Simulation summary

At the DFT (r2SCAN) level, a (101)-oriented tetragonal Ba2CaO2F2 surface (space group No. 139) (top layer F, then Ba, from the bulk band edges) shows a CBM depth below vacuum of 0.21 eV.

At the DFT (r2SCAN) level, monoclinic AgPdZr2F11 (space group No. 12) shows a calculated band gap of 1.39 eV.

According to DFT (r2SCAN), tantalum replacing hafnium complexed with a hafnium monovacancy in monoclinic HZO (space group No. 7) (ordered alloy structure) (remark: Ta_Hf–v_Hf(-4) may not be converged; v_Hf can rearrange into a lower defect) has a binding energy (isolated defects minus complex) for (Ta_Hf-V_Hf)⁴⁻ from Ta_Hf⁰ + V_Hf⁴⁻ of 0.21 eV.

At the DFT (r2SCAN) level, germanium replacing gallium complexed with nitrogen replacing oxygen in monoclinic gallium oxide (remark: Ge_Ga–N_O(+5) is lower with its parts further apart; Ge_Ga–N_O(+5) may not be converged) shows a metastable transition level (5+/4+) above E_v of -0.12 eV.